DFT results

compound	system	method	remark	2D density of N(film)···C(electrode) close contacts [per nm²]	minimum N(film)–C(electrode) interatomic distance d_min [Å]	average N(film)–C(electrode) contact distance [Å]
short-circuited TaC(111)/wz-AlN(0001)/TaC(111) heterostructure with each electrode terminated by its C plane	8 cation planes thick, rock-salt TaC strained to fit the film, abrupt single-domain model, at the interface that the polarization points away from	r²SCAN+rVV10	not checked against measurements	12.0	1.47	1.47